formula, symmetry, system, method, remark, result, experiment
Cu7Rh, "Fm-3m, no. 225", -, DFT-PBEsol, -, mean atomic volume 11.7 Å^3/atom, -
RuGe, "Pnma, no. 62", -, DFT-HSE06, doubtful: it includes the strain energy of another functional's geometry, ΔE_f -0.36 eV atom⁻¹, -
BaF2, P63/mmc, at 8 GPa, DFT-r2SCAN, -, strong-absorption onset (α = 10 μm⁻¹) 7.955 eV; spectral reflectance at 589 nm 6.337 %; refractive index at 589 nm 1.673; Im(ñ) at 589 nm 0.000; refractive index at 193 nm 1.843; Im(ñ) at 193 nm 0.000, BaF2 (Fm-3m) at ambient pressure: refractive index = 1.45 (IR window material)
Pd2Si5GeP4, "P1, no. 1", -3% uniaxial strain along [010], DFT-PBEsol, -, theoretical bandgap energy 0.00 eV, -
CrPd2Te4, "C2/m, no. 12", spins parallel, OFR2, doubtful, total magnetic moment per atom 0.37 μ_B/atom, -
TlRhNbLi, "F-43m, no. 216", -, DFT-r2SCAN, -, bulk modulus 147 GPa, -
BiMg6SbN, "F-43m, no. 216", +1% biaxial strain in the (001) plane, PET-OMat-S (machine-learned potential), -, E_strained − E_unstrained 0.452 meV per atom; average in-plane stress (tensile positive) 0.379 GPa, -
ZnSr3, "P4/mmm, no. 123", -, PET-MAD-S 1.6 (machine-learned potential), -, mean atomic volume 41.8 Å^3/atom, -
2H-niobium(IV) selenide, -, -, HSE06+D3(BJ), -, density of electronic states g(E) within roughly 0.2 eV on either side of the Fermi level 0.732 states/eV per atom, -
Ti2V2S5Se3, "Pm, no. 6", -, HSE06+D3(BJ), -, largest atomic spin magnetic moment 1.543 μ_B, -
CdPrCsSe3, "Cmcm, no. 63", -, MACE-MPA-0 (machine-learned potential), -, ΔE_f -1.38 eV atom⁻¹, -
C16H6F4N2O2, "P21/c, no. 14", -, HSE06+D3(BJ), -, average electron effective mass 4.67 m₀, -
CsAcSe2, P63/mmc, -, DFT-r2SCAN, -, bulk modulus 31 GPa, -
GaAg5Mn2, "Pbam, no. 55", -, DFT-PBEsol, not the ground state, lowest Γ-point phonon frequency excluding acoustic modes (imaginary reported as negative) 28.42 cm⁻¹, -
CdAuSc, "P4/mmm, no. 123", -, DFT-PBEsol, -, ΔE_f -0.53 eV atom⁻¹, -
Zn3IrHf4, "Pmmm, no. 47", -, HISS, -, mean atomic volume 17.7 Å^3/atom, -
SnIn3Au2Pd2, "Pmm2, no. 25", -, PET-OMat-S (machine-learned potential), -, bulk modulus 81 GPa, -
Al4CuRu, "C2/m, no. 12", -, DFT-HSE06, -, density of electronic states g(E) within roughly 0.2 eV on either side of the Fermi level 0.155 states/eV per atom, -
cubic tungstic oxide, -, at 5 GPa, MS-B86bl, doubtful, directionally averaged hole effective mass (harmonic mean) 1.672 m₀, -
Ga6Ni5Mn, "Immm, no. 71", -, DFT-r2SCAN, not the ground state; doubtful: it relaxed to a cell whose proportions differ from the given one's by over 8%, mean atomic volume 12.3 Å^3/atom, -
Mo2SnS8, "C2/m, no. 12", -, r²SCAN+rVV10, -, density of electronic states g(E) within roughly 0.4 eV on either side of the Fermi level 0.396 states/eV per atom, -
HgKCl3, "Pm-3m, no. 221", -, vdW-DF3-opt2, without LO-TO splitting, ω_max(Γ) 243 cm⁻¹, -
Sn9Si7, "P3m1, no. 156", -, MACE-MPA-0 (machine-learned potential), -, mean atomic volume 28.4 Å^3/atom, -
Li5HCl4, "I4/mmm, no. 139", +1% uniaxial strain along [110], AM05, -, theoretical bandgap energy 4.63 eV, -